Computed values

At the r2SCAN level, BiGaAl2O6 (C2/c) shows an electrons per atom (filled shells, Bi 6s) of 1.8, a band centre from the valence band top (filled shells, Bi 6s) of -8.18 eV, an electrons per atom (filled shells, Bi 6p) of 1.2, a band centre from the valence band top (filled shells, Bi 6p) of -3.77 eV, an electrons per atom (filled shells, Ga 4s) of 0.5 and a band centre from the valence band top (filled shells, Ga 4s) of -5.92 eV. At the r2SCAN level, Y3MgN (Pmmm) shows a mean Bader charge (Y) of 1.09 e, a mean Bader charge (Mg) of -1.17 e and a mean Bader charge (N) of -2.09 e.